Calculated properties

At the DFT-r2SCAN level, a symmetric [1-10] tilt grain boundary on the (112) plane of C11b MoSi2 containing Ta in place of Si (solute coverage 1.22 atoms/nm²) (remark: not checked against measurements) shows a segregation energy at the most favorable site relative to the corresponding bulk MoSi2 site, negative if segregating of -2.15 eV.